First-principles data

formula, symmetry, functional, result
Ni3Be2Si4, Imm2, r²SCAN, α²F-weighted log-average phonon energy from r2SCAN 22.0 meV; clean-limit London penetration depth (r2SCAN) 37 nm; clean-limit coherence length (r2SCAN) 124 nm; Fermi-surface variation of the superconducting energy gap Δ calculated with r2SCAN 34 %; electron–phonon coupling constant times mean square phonon energy in r2SCAN 628 meV²; defect-free depairing current density j_dp 59 MA/cm²
tetragonal Cu5CdSn2Te4Se4, #111, r²SCAN, α²F-weighted log-average phonon energy from r2SCAN 8.8 meV; λ × mean-squared phonon energy 24 meV²
cubic ScZr6NbN8, #225, r²SCAN, α²F-weighted log-average phonon energy from r2SCAN 22.7 meV; clean-limit London penetration depth (r2SCAN) 47 nm; clean-limit coherence length (r2SCAN) 25 nm; Fermi-surface variation of the superconducting energy gap Δ calculated with r2SCAN 44 %; electron–phonon coupling constant times mean square phonon energy in r2SCAN 1200 meV²
La2SnSe, P4/mmm, r²SCAN, α²F-weighted log-average phonon energy from r2SCAN 12.4 meV; λ × mean-squared phonon energy 21 meV²
tetragonal ZrIn2, #141, r²SCAN, α²F-weighted log-average phonon energy from r2SCAN 13.9 meV; electron–phonon coupling constant times mean square phonon energy in r2SCAN 59 meV²
ScSe, P63/mmc, r²SCAN, α²F-weighted log-average phonon energy from r2SCAN 15.7 meV; clean-limit London penetration depth (r2SCAN) 67 nm; clean-limit coherence length (r2SCAN) 135 nm; Fermi-surface variation of the superconducting energy gap Δ calculated with r2SCAN 59 %; electron–phonon coupling constant times mean square phonon energy in r2SCAN 193 meV²
Ba3Al2Ge4, P31m, r²SCAN, α²F-weighted log-average phonon energy from r2SCAN 9.1 meV; clean-limit London penetration depth (r2SCAN) 109 nm; clean-limit coherence length (r2SCAN) 34 nm; Fermi-surface variation of the superconducting energy gap Δ calculated with r2SCAN 42 %; electron–phonon coupling constant times mean square phonon energy in r2SCAN 152 meV²
cubic LiCu2Ge, #225, r²SCAN, α²F-weighted log-average phonon energy from r2SCAN 12.6 meV; clean-limit London penetration depth (r2SCAN) 30 nm; clean-limit coherence length (r2SCAN) 8496 nm; electron–phonon coupling constant times mean square phonon energy in r2SCAN 124 meV²
tetragonal LaOsGe3, #107, r²SCAN, α²F-weighted log-average phonon energy from r2SCAN 14.4 meV; clean-limit London penetration depth (r2SCAN) 62 nm; clean-limit coherence length (r2SCAN) 2267 nm; λ × mean-squared phonon energy 111 meV²
orthorhombic ScPt2Si, #63, r²SCAN, α²F-weighted log-average phonon energy from r2SCAN 12.0 meV; electron–phonon coupling constant times mean square phonon energy in r2SCAN 131 meV²
cubic HfIrSn, #216, r²SCAN, α²F-weighted log-average phonon energy from r2SCAN 11.8 meV; clean-limit London penetration depth (r2SCAN) 64 nm; clean-limit coherence length (r2SCAN) 87 nm; Fermi-surface variation of the superconducting energy gap Δ calculated with r2SCAN 8 %; electron–phonon coupling constant times mean square phonon energy in r2SCAN 135 meV²
orthorhombic BeHfTe, #63, r²SCAN, α²F-weighted log-average phonon energy from r2SCAN 16.7 meV; electron–phonon coupling constant times mean square phonon energy in r2SCAN 220 meV²
hexagonal RbNb6S8, #174, r²SCAN, α²F-weighted log-average phonon energy from r2SCAN 14.6 meV; clean-limit London penetration depth (r2SCAN) 108 nm; clean-limit coherence length (r2SCAN) 722 nm; electron–phonon coupling constant times mean square phonon energy in r2SCAN 143 meV²
cubic PdZnAs, #216, r²SCAN, α²F-weighted log-average phonon energy from r2SCAN 4.5 meV; clean-limit London penetration depth (r2SCAN) 50 nm; clean-limit coherence length (r2SCAN) 58 nm; Fermi-surface variation of the superconducting energy gap Δ calculated with r2SCAN 17 %; electron–phonon coupling constant times mean square phonon energy in r2SCAN 123 meV²
tetragonal Zr2Nb6MoPb, #123, r²SCAN, α²F-weighted log-average phonon energy from r2SCAN 12.5 meV; clean-limit London penetration depth (r2SCAN) 57 nm; clean-limit coherence length (r2SCAN) 32 nm; Fermi-surface variation of the superconducting energy gap Δ calculated with r2SCAN 48 %; electron–phonon coupling constant times mean square phonon energy in r2SCAN 278 meV²; defect-free depairing current density j_dp 95 MA/cm²
β-PdBi2, -, r²SCAN, α²F-weighted log-average phonon energy from r2SCAN 4.6 meV; clean-limit London penetration depth (r2SCAN) 47 nm; clean-limit coherence length (r2SCAN) 110 nm; Fermi-surface variation of the superconducting energy gap Δ calculated with r2SCAN 43 %; electron–phonon coupling constant times mean square phonon energy in r2SCAN 51 meV²
trigonal ZnGaAl, #156, r²SCAN, α²F-weighted log-average phonon energy from r2SCAN 11.5 meV; clean-limit London penetration depth (r2SCAN) 23 nm; clean-limit coherence length (r2SCAN) 297 nm; Fermi-surface variation of the superconducting energy gap Δ calculated with r2SCAN 23 %; electron–phonon coupling constant times mean square phonon energy in r2SCAN 216 meV²
Rb2Na2Se, R-3m, r²SCAN, α²F-weighted log-average phonon energy from r2SCAN 6.4 meV; λ × mean-squared phonon energy 17 meV²
hexagonal TmZnGa, #186, r²SCAN, α²F-weighted log-average phonon energy from r2SCAN 15.2 meV; electron–phonon coupling constant times mean square phonon energy in r2SCAN 30 meV²
orthorhombic ScPd2Si, #63, r²SCAN, α²F-weighted log-average phonon energy from r2SCAN 15.9 meV; electron–phonon coupling constant times mean square phonon energy in r2SCAN 155 meV²
hexagonal Pd2PoTe, #187, r²SCAN, α²F-weighted log-average phonon energy from r2SCAN 8.7 meV; clean-limit London penetration depth (r2SCAN) 49 nm; clean-limit coherence length (r2SCAN) 239 nm; Fermi-surface variation of the superconducting energy gap Δ calculated with r2SCAN 34 %; electron–phonon coupling constant times mean square phonon energy in r2SCAN 71 meV²
rhombohedral Zr6TiN6H2, #166, r²SCAN, α²F-weighted log-average phonon energy from r2SCAN 29.1 meV; clean-limit London penetration depth 49 nm; clean-limit coherence length (r2SCAN) 48 nm; Fermi-surface variation of the superconducting energy gap Δ calculated with r2SCAN 43 %; electron–phonon coupling constant times mean square phonon energy in r2SCAN 1286 meV²
orthorhombic Tc8RhGe, #38, r²SCAN, α²F-weighted log-average phonon energy from r2SCAN 19.4 meV; clean-limit London penetration depth 83 nm; clean-limit coherence length (r2SCAN) 33 nm; Fermi-surface variation of the superconducting energy gap Δ calculated with r2SCAN 29 %; electron–phonon coupling constant times mean square phonon energy in r2SCAN 326 meV²
ScZrN2, P4/mmm, r²SCAN, α²F-weighted log-average phonon energy from r2SCAN 34.5 meV; clean-limit London penetration depth (r2SCAN) 41 nm; clean-limit coherence length (r2SCAN) 212 nm; Fermi-surface variation of the superconducting energy gap Δ calculated with r2SCAN 144 %; electron–phonon coupling constant times mean square phonon energy in r2SCAN 988 meV²